Simulation summary

| compound | space group | case | theory | remark | result |
|---|---|---|---|---|---|
| MgVO3 | Cmcm | Cl substituting for O (2-fold site), 1 in 18 | r2SCAN meta-GGA | doubtful | computed largest energy gap near the Fermi level 1.979 eV |
| WIr2In | P4/mmm | Pb substituting for In, 1 in 8 | HSE06 hybrid DFT | - | energy of substitution 1.65 eV |